Calculated properties

Formula & Symmetry & Theory & Total magnetic moment per atom [Bohr magnetons per atom] \\
\hline
K2LiSbSe2S2 & Fmm2 & r2SCAN+rVV10 & 0.00 \\